At the GGA-PBE level, Al$_2$GaP$_3$ (Imm2) (remark: without LO-TO splitting) shows a highest zone-center phonon frequency of 431 cm⁻¹.
At the GGA-PBEsol level, TiSnPb$_2$O$_6$ (R3m) (remark: without LO-TO splitting) shows a highest zone-center phonon frequency of 774 cm⁻¹.